Computed values

Q: What does PBE+D3 give for Hf₂Au (I4/mmm, No. 139)?
A: The a-axis lattice constant is 3.215 Å and the cell parameter along the c axis is 11.621 Å.
In the lab, it shows a = 3.231, c = 11.606 Å (C11b).